DFT results

gas-phase reaction Al(CH3CH(CH3)O)(CH3)2 + Si(NH2)4 → Al(NHSi(NH2)3)(CH3)2 + CH3CH(CH3)OH, second reactant: a molecular model of an amino group; surface modeled: silicon nitride | ωB97M-V//ωB97X-D3(BJ) | ratio of the Eckart tunneling-corrected to the uncorrected rate constant for the highest TS at 100 °C 1 | ratio of the Eckart tunneling-corrected to the uncorrected rate constant for the highest TS at 200 °C 1 | ratio of the Eckart tunneling-corrected to the uncorrected rate constant for the highest TS at 300 °C 1 | ratio of the Eckart tunneling-corrected to the uncorrected rate constant for the highest TS at 400 °C 1
the reaction Si2H6* → 2 SiH3* on Si-terminated tetragonal MoSi2(112) precovered with 7.3 O per nm², 1.24 nm² cell | r²SCAN+rVV10//rev-vdW-DF2 (remark: the same calculation in rev-vdW-DF2 missed its lab check on clean surfaces' barriers; the surface itself rearranges; the layer rearranges into a lower form than its reference; the layer has a lower arrangement that the search missed; counts from the reactant's rearranged layer; may include a further rebuilding of the surface; DFT didn't follow the whole path) | E_TS − E_IS, with the adsorbed reactant as initial state 0.49 eV | reverse barrier referenced to the products adsorbed separately 2.16 eV